[DFT (r2SCAN)] CeGeTi in #139: magnetic moment = 1.01 μB/atom
[Boltzmann equation in PET-OMat, on a structure that the potential relaxed and DFT didn't] O5Ti2V in #15, temperature: 300, grain: 50 (remark: without scattering by spins): mean lattice thermal conductivity at 300 K by the Boltzmann equation in a learned potential = 6.52 W/(m K), lattice thermal conductivity in its best direction at 300 K by the Boltzmann equation in a learned potential = 7.34 W/(m K), lattice thermal conductivity in its worst direction at 300 K by the Boltzmann equation in a learned potential = 5.80 W/(m K), ratio of the best direction's lattice thermal conductivity to the worst's at 300 K by the Boltzmann equation in a learned potential = 1.27, mean lattice thermal conductivity with one isotope of each element at 300 K by the Boltzmann equation in a learned potential = 6.54 W/(m K), lattice thermal conductivity along a at 300 K by the Boltzmann equation in a learned potential = 5.85 W/(m K)
[G0W0@r²SCAN] wurtzite BeTe: complexity factor of the holes by G0W0 = 1.0, hole mass by G0W0, in the lightest direction = 0.29 mₑ, hole mass by G0W0, in the heaviest direction = 0.75 mₑ, assured complexity factor of the holes by G0W0 = 1.0, assured density-of-states mass of the holes by G0W0 = 0.37 mₑ
[r²SCAN, with independent particles] SbSc4Te3 in #139: film's extinction coefficient k at 365 nm = 1.44, film's refractive index n at 365 nm = 2.76